DFT results

At the r²SCAN level, La2Ag4InSn3 (P-4m2) shows a states at the Fermi level of 0.36 per eV per atom.

According to r2SCAN+U, Ba$_2$NiO$_6$Ru (R$\bar{3}$m, no. 166) has a states at the Fermi level of 0.64 per eV per atom.

At the r²SCAN level, Al$_4$FeRhY$_2$ (Amm2, no. 38) shows a states at the Fermi level of 0.65 per eV per atom.

At the r²SCAN level, A15 GeMo$_3$ shows a states at the Fermi level of 0.46 per eV per atom.

At the r²SCAN level, Tc3Pd (P63/mmc) shows a states at the Fermi level of 0.39 per eV per atom.

At the r²SCAN level, BaIn$_5$Pd (P4/mmm, no. 123) shows a states at the Fermi level of 0.39 per eV per atom.

According to r2SCAN+rVV10, RbS$_2$Yb (R$\bar{3}$m, no. 166) has a states at the Fermi level of 0.45 per eV per atom.

At the r²SCAN level, Ge$_5$Sr$_3$ (Cmcm, no. 63) shows a states at the Fermi level of 0.41 per eV per atom.

According to r2SCAN+rVV10, La$_4$Sb$_5$Y (I4/m, no. 87) has a states at the Fermi level of 0.085 per eV per atom.

According to r²SCAN, Al$_3$Au$_4$Zr$_2$ (Cmce, no. 64) has a states at the Fermi level of 0.51 per eV per atom.

At the r²SCAN level, Ag$_3$Ca$_4$Li (Pmm2, no. 25) shows a states at the Fermi level of 0.60 per eV per atom.

At the r²SCAN level, AlC$_3$Cr$_2$Ti$_2$ (P6$_3$/mmc, no. 194) shows a states at the Fermi level of 0.20 per eV per atom.

According to r2SCAN+rVV10, AlTa$_2$Te$_4$ (P2$_1$/c, no. 14) has a states at the Fermi level of 0.41 per eV per atom.

At the r²SCAN level, La2TiRh3P4 (P-4m2) shows a states at the Fermi level of 0.20 per eV per atom.

According to r²SCAN, BMg$_2$Pt$_6$ (P4/mmm, no. 123) has a states at the Fermi level of 0.45 per eV per atom.

According to r²SCAN, FeRu3Ir4 (C2/m) has a states at the Fermi level of 0.88 per eV per atom.